Crystal; Space group; System; Theory; Remark; m_h* in the heaviest direction (HSE06) [m_e]
Tl₃Cd₈In₂Te₅F₁₁; P4̄m2, #115; carriers: holes; HSE06; or more; 50